First-principles data

crystal  space group  theory  elastic constant C33 [GPa]  elastic constant C44 [GPa]  Poisson's ratio ν_H in the Hill approximation  polycrystalline P-wave velocity [km/s]  S-wave velocity of the polycrystalline material [km/s]  Θ_D (elastic) [K]
Pd4CuNiIn6  I4/mmm  DFT (r2SCAN)  150.5  55.75  0.378  4.127  1.828  239.2
Co2IrAl4  R-3m  DFT (r2SCAN)  310.1  83.28  0.256  6.363  3.646  508.1
BaTl2Se2O8  R-3m  DFT-PBEsol  53.84  12.26  0.400  2.732  1.115  146.9
ScPd2Ga4  R-3m  hybrid DFT (HSE06)  156.5  25.51  0.355  4.517  2.143  280.5
Ni4ZnGaN2  P-6m2  DFT-PBEsol  269.0  79.23  0.341  5.620  2.763  423.8
Nb3W2  I4/mmm  DFT-PBEsol  365.2  55.77  0.361  5.044  2.350  308.4
Hg2Mg4SeTe5  P3m1  DFT-PBEsol  62.49  11.09  0.353  3.306  1.575  165.2
W2RuNi2Si4  P3m1  DFT-PBEsol  294.1  74.43  0.340  5.740  2.828  387.0